DFT results

the aqueous cleavage of the Si-O bond of Si(OH)2-O in the ring Si(OH)2O(Si(OH)2O)3 (a cluster model of SiO2) by acid hydrolysis with H3O⁺, 3 further explicit waters, etchant at 1 mol/L, associative path | ωB97M-V/SMD//B3LYP-D4 (remark: this method missed its lab check; probably too high, as the hydronium must stay beside the bond) | electronic energy of the product complex relative to the separated reactants: -34.3 kJ/mol
OH⁻-induced splitting of GeH(OH)<sub>2</sub>-SiH<sub>3</sub> (SiGe model cluster) at its Ge–Si bond under aqueous conditions, explicit solvation by 3 further H2O, 1 mol dm⁻³ etchant, by an associative mechanism | B3LYP-D4/C-PCM (remark: this method missed its lab check; ωB97M-V's barriers for Ge and SiGe are far above those from measured etch rates) | Gibbs energy rise at 25 °C (between the two points that set ωB97M-V's barrier): 100.1 kJ/mol